| Compound | Symmetry | Method | Remark | Enthalpy of mixing ΔH<sub>mix</sub> from the P6222 end members TiO<sub>2</sub> and GeO<sub>2</sub> [meV atom⁻¹] |
|---|---|---|---|---|
| orthorhombic TiGe<sub>2</sub>O<sub>6</sub> | C222 | PBEsol+U | doubtful: it includes the strain energy of another functional's geometry | -20.97 |
| Ti2GeO6 | C222 | PBEsol+U | doubtful: it includes the strain energy of another functional's geometry | -20.79 |